Computed values

Crystal	Space group	System	Functional	Result
rock salt sodium fluoride	-	(001)-oriented surface, 9.0 Å slab	LDA	mean distance to the nearest neighbour 2.245 Å; distance between the film's outermost nuclei 6.764 Å; shortest distance between two atoms 2.242 Å
YIn$_{3}$	-	slab cut parallel to the (111) plane, t ≈ 11 Å, outermost In atoms replaced with Pb	PBE	mean distance to the nearest neighbour 3.229 Å; height between the outermost atoms 8.516 Å; distance from a replaced site to the nearest atom of the rest of the film 3.313 Å
trigonal MgZn$_{2}$Te$_{3}$	P3m1	(11$\bar{2}$0)-oriented surface, 8.9 Å slab	PBE	mean distance to the nearest neighbour 2.656 Å; distance between the film's outermost nuclei 7.393 Å; shortest distance between two atoms 2.613 Å
CrSBr	Pmmn	sheet, 2 layers	rev-vdW-DF2	mean distance to the nearest neighbour 2.422 Å; height between the outermost atoms 13.69 Å; mean spacing of the layers 8.058 Å
NiPt	R-3m	(11-20) surface, 5.4 Å film	PBE	mean distance to the nearest neighbour 2.527 Å; distance between the film's outermost nuclei 4.005 Å; shortest distance between two atoms 2.495 Å
orthorhombic ZrTiNbN$_{3}$	Imm2	(010)-oriented surface, 6.6 Å slab	PBE	mean distance to the nearest neighbour 2.126 Å; distance between the film's outermost nuclei 4.631 Å; shortest distance between two atoms 2.019 Å
chalcopyrite CGSe	I$\bar{4}$2d	(110)-oriented surface, 7.9 Å slab	PBEsol	mean distance to the nearest neighbour 2.354 Å; distance between the film's outermost nuclei 6.641 Å; shortest distance between two atoms 2.304 Å
orthorhombic MgCd$_{2}$Te$_{3}$	Imm2	(010)-oriented surface, 6.9 Å slab	PBEsol	mean distance to the nearest neighbour 2.765 Å; distance between the film's outermost nuclei 4.919 Å; shortest distance between two atoms 2.753 Å
cubic europium sulphide	Fm$\bar{3}$m	(110)-oriented surface, 6.1 Å slab	PBEsol	mean distance to the nearest neighbour 2.825 Å; distance between the film's outermost nuclei 4.001 Å; shortest distance between two atoms 2.806 Å
tetragonal Ga$_{2}$AlSbAs$_{2}$	I$\bar{4}$m2	(100)-oriented surface, 8.2 Å slab	r2SCAN	mean distance to the nearest neighbour 2.475 Å; distance between the film's outermost nuclei 6.767 Å; shortest distance between two atoms 2.420 Å
rhombohedral boron subphosphide	R$\bar{3}$m	(10$\bar{1}$1)-oriented surface, 9.5 Å slab	r2SCAN	mean distance to the nearest neighbour 1.753 Å; distance between the film's outermost nuclei 9.000 Å; shortest distance between two atoms 1.684 Å
As2Sb2S3Te3	C2/m	(010) surface, 4.0 Å film	PBE	mean distance to the nearest neighbour 2.469 Å; distance between the film's outermost nuclei 4.133 Å; shortest distance between two atoms 2.343 Å
body-centered cubic molybdenum	-	(001)-oriented surface, 4.7 Å slab	PBE	mean distance to the nearest neighbour 2.667 Å; distance between the film's outermost nuclei 2.914 Å; shortest distance between two atoms 2.667 Å
LiRuGa2	Fm-3m	(110) surface, 8.6 Å film	PBE	mean distance to the nearest neighbour 2.576 Å; distance between the film's outermost nuclei 6.735 Å; shortest distance between two atoms 2.527 Å
monoclinic ordered Mg$_{0.6}$Zn$_{0.4}$O	C2/m	(100)-oriented surface, 17.3 Å slab	PBEsol	mean distance to the nearest neighbour 2.035 Å; distance between the film's outermost nuclei 16.17 Å; shortest distance between two atoms 1.895 Å
orthorhombic Sn$_{3}$ZnO$_{4}$	Amm2	nanosheet, 2 layers thick	PBE+D3(BJ)	mean distance to the nearest neighbour 2.112 Å; height between the outermost atoms 7.176 Å; mean spacing of the layers 4.730 Å
hexagonal WPb$_{2}$	P6$_{2}$22	(0001)-oriented surface, 7.6 Å slab	PBEsol	mean distance to the nearest neighbour 2.874 Å; distance between the film's outermost nuclei 5.515 Å; shortest distance between two atoms 2.712 Å
T′-lanthanum copper oxide	I4/mmm	(100)-oriented surface, 10.0 Å slab	PBE	mean distance to the nearest neighbour 2.161 Å; distance between the film's outermost nuclei 8.190 Å; shortest distance between two atoms 1.879 Å
hexagonal ordered Hf$_{0.5}$Zr$_{0.5}$C	P$\bar{6}$m2	(11$\bar{2}$0)-oriented surface, 8.3 Å slab	PBEsol	mean distance to the nearest neighbour 2.228 Å; distance between the film's outermost nuclei 6.630 Å; shortest distance between two atoms 2.142 Å
monoclinic ordered PbSe$_{0.6}$Te$_{0.4}$	C2/m	(100)-oriented surface, 6.5 Å slab	PBE	mean distance to the nearest neighbour 2.921 Å; distance between the film's outermost nuclei 5.563 Å; shortest distance between two atoms 2.722 Å
cubic Li$_{3}$Cd	Fm$\bar{3}$m	(110)-oriented surface, 4.7 Å slab	PBEsol	mean distance to the nearest neighbour 2.849 Å; distance between the film's outermost nuclei 3.248 Å; shortest distance between two atoms 2.798 Å
NiP2SnSe6	C2	sheet, 1 layer	rev-vdW-DF2	mean distance to the nearest neighbour 2.351 Å; height between the outermost atoms 3.436 Å; lattice constant a 6.495 Å
monoclinic As$_{4}$P$_{3}$I$_{3}$	Cm	nanosheet, 2 layers thick	PBE+D3(BJ)	mean distance to the nearest neighbour 2.557 Å; height between the outermost atoms 13.76 Å; mean spacing of the layers 7.723 Å
VPtNi	Imm2	(100) surface, 4.0 Å film	PBEsol	mean distance to the nearest neighbour 2.419 Å; distance between the film's outermost nuclei 2.701 Å; shortest distance between two atoms 2.210 Å